Calculated properties

Compound	Space group	Case	Method	Remark	Result
wurtzite-derived Zn3WN4 (0 1 0) surface	-	Zn2N2-terminated, with ZnWN beneath	DFT (r2SCAN)	-	specific surface energy 0.99 J/m^2
InGa2N3 (1 1 0) surface	Cmc21, no. 36	InGaN-terminated, with N beneath	DFT (r2SCAN)	-	specific surface energy 1.76 J/m^2
ZrSnS3	Pnma, no. 62	missing sulfur atom, 4c site (0.27, 0.25, 0.22), most favorable growth conditions for this defect	r²SCAN+rVV10 with HSE06 band edges	further charges may be stable	energy of defect formation with the Fermi level at the gap centre 1.40 eV
tetragonal double perovskite barium yttrium tantalate	-	potassium substituting for barium	r²SCAN with HSE06 band edges	-	number of unpaired electrons in the +1 charge state 0.00; number of unpaired electrons in the 0 charge state 1; number of unpaired electrons in the -1 charge state 0.00
AlSiSe3	P-31m, no. 162	antimony substituting for selenium, at the chemical potential limit most favorable to the defect	r²SCAN+rVV10 with HSE06 band edges	-	energy of defect formation with the Fermi level at the gap centre 1.65 eV
PaCl4 (protactinium(IV) chloride)	I41/amd, no. 141	(1 0 1) surface plane, Cl-terminated, with Cl and 2 Cl beneath	r²SCAN+rVV10	-	occupied surface-state energy relative to the VBM 0.23 eV; bulk CBM minus lowest unoccupied surface-state energy 0.14 eV; half the trace of the surface stress tensor (tensile positive) 0.3 N/m
beta-barium fluorozirconate (1 1 0) surface	-	terminated by 2 F, with F beneath	DFT (r2SCAN)	-	occupied surface-state energy relative to the VBM 0.30 eV; half the trace of the surface stress tensor (tensile positive) 1.4 N/m
ordered Mg0.2Zn0.8Se (11-20) surface	P3m1, no. 156	MgZn4Se5-terminated, with MgZn4Se5 beneath, from the bulk band edges	DFT (r2SCAN)	-	electron affinity 3.93 eV
Gd3NbO7 (1 0 2) surface	P-1, no. 2	O-terminated, with O and O beneath, from the bulk band edges	DFT (r2SCAN)	-	electron affinity 3.24 eV
Al2Se3 (dialuminum triselenide)	Cc, no. 9	native aluminum interstitial	r²SCAN+rVV10 with HSE06 band edges	-	E(+3/+1) - E_VBM 1.27 eV; E_CBM - E(+3/+1) 1.70 eV; E(+1/0) - E_VBM 2.61 eV; E_CBM - E(+1/0) 0.35 eV; E(0/-1) - E_VBM 2.68 eV; E_CBM - E(0/-1) 0.29 eV
Hf2N2S	P-3m1	F on S's site	DD-RSH-CAM	-	E(+1/0) - E_VBM 1.88 eV; E_CBM - E(+1/0) 0.01 eV
YB6 (yttrium hexaboride)	Pm-3m, no. 221	B and Y on each other's sites, charge: 0	DFT (r2SCAN)	ends as another defect, in which an exchanged atom lies far from the site that it was given	antisite pair formation energy (nearby sites) 11.01 eV
h-yttrium indate	-	zirconium substituting for yttrium, Wyckoff site 2a, x = 0, y = 0, z = 0	hybrid DFT (HSE06)	-	E(+1/0) - E_VBM 3.56 eV; E_CBM - E(+1/0) 0.03 eV
baddeleyite-type niobium(V) oxynitride	-	titanium substituting for niobium	r²SCAN with HSE06 band edges	-	number of unpaired electrons in the 0 charge state 1; number of unpaired electrons in the -1 charge state 0.00
ordered TbSI0.5Br0.5	Pmm2, no. 25	-	r²SCAN+rVV10	4f levels left out	calculated electronic band gap of a single layer 3.17 eV
Ba2BiInO6 (1 1 0) surface	Fm-3m, no. 225	terminated by half a plane of O, with Ba2BiInO2 beneath	DFT (r2SCAN)	-	specific surface energy 1.20 J/m^2